DFT results

a SrNi2As2(100) slab in I4/mmm, No. 139 (slab thickness = 6.2 Å) was studied in SevenNet-l3i5 (machine-learned potential), where its surface energy equals 0.8 J/m2.
Within r²SCAN, PtAgCu2 in Pmm2 is found to have a density of states within about 0.2 eV of the Fermi level of 0.328 states/eV per atom and a mean Fermi velocity of 7.354 10⁵ m/s.